DFT results

At the DD-PBE0 on HSE06 geometries level, C on Al's site next to Ga on Al's site in alpha-Al2O3 in R-3c (charge 0, spin 1/2, about C1 symmetry, nucleus: O with 1 C at 1.38 Å, 2 Al at 1.95 to 2.15 Å and 1 Ga at 2.23 Å, 1.38 Å from the atom with the most spin) (remark: this charge is never the stable one) shows an isotropic ¹⁷O hyperfine coupling a of -15.1 MHz, an axial ¹⁷O hyperfine coupling b (A∥ = a + 2b) of -13.7 MHz, a quadrupole coupling eQVzz/h of ¹⁷O of -9.15 MHz and a net spin on the atom (in its Voronoi cell) of 0.067 electrons. According to DD-PBE0 on HSE06 geometries, the Y_Hf-Ta_Hf complex in polar orthorhombic hafnium oxide in Pca21, no. 29 (charge +1, spin 1/2, about C1 symmetry, nucleus: O with 3 Hf at 2.05 to 2.28 Å, 2.38 Å from the atom with the most spin) (remark: the electron may be partly the host's own) has an isotropic ¹⁷O hyperfine coupling a of -33.3 MHz, an axial ¹⁷O hyperfine coupling b (A∥ = a + 2b) of -43.8 MHz, a quadrupole coupling eQVzz/h of ¹⁷O of -4.35 MHz and a net spin on the atom (in its Voronoi cell) of 0.267 electrons.